First-principles data

At the PET-MAD-S 1.6 (machine-learned potential) level, YH₂Cl (P6/mmm) shows a formation energy of -1.25 eV per atom.
At the PBEsol level, MgLa₂FeSe₆ (R3̄) shows a volume of 22.5 Å³ per atom.
According to SevenNet-l3i5 (machine-learned potential), Rb₂In₂SeS₃ (Pm) has a bulk modulus of 37 GPa.
At the r2SCAN level, Ag₂HgGeSe₄(100) surface (I4̄2m) (8.8 Å slab) shows a mean distance to the nearest neighbour of 2.446 Å, a distance between the film's outermost nuclei of 9.057 Å and a shortest distance between two atoms of 2.313 Å.
At the MACE-MPA-0+D3(BJ) (machine-learned potential) level, ThOI2 (R3m) shows a lowest optical phonon at the zone centre (negative if imaginary) of 60.59 cm⁻¹.
According to HSE06, Zn₄Al₃(0001) surface (P6₃/m) (11.5 Å slab) has a work function of 3.94 eV.
At the r2SCAN+SOC level, the (110) surface of Ti2MoAl (P4/mmm) (11.4 Å film) shows a work function of 4.55 eV.
At the HSE06 level, Fe₅CoPt₄(110) surface (Pmmm) (6.5 Å slab) (remark: doubtful: the run may have ended in a false, metastable or unconverged electronic or spin state) shows a density of states within about 0.2 eV of the Fermi level of 0.276 states/eV per atom, a spin polarisation near the Fermi level of -11.79 % and a largest spin moment on one atom of 3.630 μB.
At the MS-PBEl level, the (100) surface of Ag2Al (P4/nmm) (4.3 Å film) (remark: doubtful: it includes the strain energy of another functional's geometry) shows a surface energy of 1.00 J/m².
According to HSEsol, U2MoWN8 (I4/mmm) has a calculated band gap of 0.00 eV.
At the MACE-MPA-0 (machine-learned potential) level, Hf substituting for Ti in TiMo2 (I4/mmm) (1 in 9) shows a substitution energy of 0.15 eV.
According to r2SCAN+D4, As_Cu in stannite Cu₂HgSiTe₄ (1 out of 8) has a calculated gap between filled and empty levels of 0.000 eV.
According to r2SCAN+SOC, MoCu (P4/mmm) has a volume of 13.6 Å³ per atom.
According to PET-OMAD-S (machine-learned potential), Tl2Cu2HfSe4 (C2/m) has a volume of 22.2 Å³ per atom.
According to HSE12, As substituting for Se (site 3 of 10) in a sheet of Hf2Sn2PtSe10 (5% As) has a calculated widest gap near the Fermi level of 1.082 eV, a calculated gap between filled and empty levels of 0.000 eV and a largest spin moment on one atom of 0.165 μB.
At the LAK level, Ba₂SiO₄ (P2₁/m) (remark: doubtful: it includes the strain energy of another functional's geometry) shows a formation energy of -3.22 eV per atom. Measurements on Ba2SiO4 (Pnma) find a formation enthalpy of -2287.8 kJ/mol, or -3.3874 eV/atom (298 K).